Within r²SCAN+SOC, a (101)-oriented Nb<sub>2</sub>Rh surface in I4/mcm (10.0 Å film) is found to have a theoretical band gap of 0.00 eV.
The (110) surface of RuNiCuAl2 in I4mm (4.2 Å film) was studied in HSE, where its theoretical band gap equals 0.00 eV.